Computed values

compound	symmetry	theory	result
Ti3Pd3Au2	P4/mmm	r2SCAN	Ti 3d partial density of states at the Fermi level per eV per Ti atom 1.26; Pd 4d partial density of states at the Fermi level per eV per Pd atom 0.20; Au 5d partial density of states at the Fermi level per eV per Au atom 0.085
Ba2PdPt3Bi4	P-4m2	r2SCAN+rVV10	Ba 5d partial density of states at the Fermi level per eV per Ba atom 0.48; Pd 4d partial density of states at the Fermi level per eV per Pd atom 0.39; Pt 5d partial density of states at the Fermi level per eV per Pt atom 0.37; Bi 6s partial density of states at the Fermi level per eV per Bi atom 0.054; Bi 6p partial density of states at the Fermi level per eV per Bi atom 0.56
LaCu5P3	Cmcm	r2SCAN	La 5d partial density of states at the Fermi level per eV per La atom 0.20; La 4f partial density of states at the Fermi level per eV per La atom 0.11; Cu 3d partial density of states at the Fermi level per eV per Cu atom 0.13; P 3p partial density of states at the Fermi level per eV per P atom 0.36
Y12Ni6In	Im-3	r2SCAN	Y 4d partial density of states at the Fermi level per eV per Y atom 0.88; Ni 3d partial density of states at the Fermi level per eV per Ni atom 0.42; In 5s partial density of states at the Fermi level per eV per In atom 0.013; In 5p partial density of states at the Fermi level per eV per In atom 0.51
HfGeAs	P4/nmm	r2SCAN	Hf 5d partial density of states at the Fermi level per eV per Hf atom 0.36; Ge 4s partial density of states at the Fermi level per eV per Ge atom 0.029; Ge 4p partial density of states at the Fermi level per eV per Ge atom 0.20; As 4s partial density of states at the Fermi level per eV per As atom 0.015; As 4p partial density of states at the Fermi level per eV per As atom 0.30
La2Zn3GaGe4	P-4m2	r2SCAN	Ge 4p partial density of states at the Fermi level per eV per Ge atom 0.22
Sc2MgZn3	P-3m1	r2SCAN	Sc 3d partial density of states at the Fermi level per eV per Sc atom 1.09; Zn 3d partial density of states at the Fermi level per eV per Zn atom 0.013
Sc3RhIn2	Cmmm	r2SCAN	Sc 3d partial density of states at the Fermi level per eV per Sc atom 0.67; Rh 4d partial density of states at the Fermi level per eV per Rh atom 0.50; In 5s partial density of states at the Fermi level per eV per In atom 0.029; In 5p partial density of states at the Fermi level per eV per In atom 0.31
Fe6GaAl	P4/mmm	r2SCAN	Fe 3d partial density of states at the Fermi level per eV per Fe atom 0.39; Ga 4s partial density of states at the Fermi level per eV per Ga atom 0.027; Ga 4p partial density of states at the Fermi level per eV per Ga atom 0.26; Al 3p partial density of states at the Fermi level per eV per Al atom 0.24
Sc3ZrCu8	P3m1	r2SCAN	Sc 3d partial density of states at the Fermi level per eV per Sc atom 1.08; Zr 4d partial density of states at the Fermi level per eV per Zr atom 1.74; Cu 3d partial density of states at the Fermi level per eV per Cu atom 0.13
Nb3Ni6Al2	Im-3m	r2SCAN	Nb 4d partial density of states at the Fermi level per eV per Nb atom 1.21; Ni 3d partial density of states at the Fermi level per eV per Ni atom 0.69; Al 3p partial density of states at the Fermi level per eV per Al atom 0.31
CaMg14Sn	Amm2	r2SCAN	Ca 3d partial density of states at the Fermi level per eV per Ca atom 0.79; Sn 5s partial density of states at the Fermi level per eV per Sn atom 0.042; Sn 5p partial density of states at the Fermi level per eV per Sn atom 0.47
HfTiPd14	P4/mmm	r2SCAN	Hf 5d partial density of states at the Fermi level per eV per Hf atom 0.39; Ti 3d partial density of states at the Fermi level per eV per Ti atom 0.75; Pd 4d partial density of states at the Fermi level per eV per Pd atom 0.76
CrNi5Ir6	C2/m	r2SCAN	Cr 3d partial density of states at the Fermi level per eV per Cr atom 1.25; Ni 3d partial density of states at the Fermi level per eV per Ni atom 0.86; Ir 5d partial density of states at the Fermi level per eV per Ir atom 0.98
ScNi4Sn	F-43m	r2SCAN	Sc 3d partial density of states at the Fermi level per eV per Sc atom 0.33; Ni 3d partial density of states at the Fermi level per eV per Ni atom 0.66; Sn 5s partial density of states at the Fermi level per eV per Sn atom 0.041; Sn 5p partial density of states at the Fermi level per eV per Sn atom 0.54
Ba5Sb9	Fdd2	r2SCAN+rVV10	Ba 5d partial density of states at the Fermi level per eV per Ba atom 0.20; Sb 5s partial density of states at the Fermi level per eV per Sb atom 0.007; Sb 5p partial density of states at the Fermi level per eV per Sb atom 0.33